| Crystal | Symmetry | Case | Method | Result |
|---|---|---|---|---|
| GaNbO2 | Pm | - | r²SCAN | D_calc 5.48 g/cm^3; E_hull (compound itself excluded from the hull) 58 meV/atom; crystal binding energy relative to isolated atoms 5.78 eV atom⁻¹; density of states at the Fermi level 0.08 per eV per atom |
| ScNi2B2C | I4/mmm | - | r²SCAN | E_form -0.54 eV atom⁻¹ |
| CoF3 | Pnma | - | r2SCAN+U | net magnetic moment μ 0.00 Bohr magnetons per atom |
| Cd9Br16 | R-3 | - | r2SCAN+rVV10 | bulk modulus B_0 42 GPa |
| IrIBr2 | C2/m | treated as non-magnetic | r2SCAN+rVV10 | E_form -0.32 eV atom⁻¹ |
| TaIrB | Pnma | - | r²SCAN | D_calc 17.03 g/cm^3; E_hull (compound itself excluded from the hull) 125 meV/atom; crystal binding energy relative to isolated atoms 7.74 eV atom⁻¹; density of states at the Fermi level 0.48 per eV per atom |
| Cu3In3Ga2P2S6 | I-42m | light: 638, lifetime: 1, gap: HSE06, bands: semilocal | a photovoltaic cell's simulation (drift-diffusion, with HSE06's gap and AMSET on r2SCAN's bands) | laser power converter efficiency at a wavelength of 638 nm 48.0 %; PV cell open circuit voltage under laser light (λ = 638 nm) 1.18 V; J_sc/P_in (638 nm laser) 485 mA/W; fill factor under 638 nm laser illumination 84 % |
| FeRh3Bi12 | R-3 | - | r2SCAN+rVV10 | net magnetic moment μ 0.00 Bohr magnetons per atom |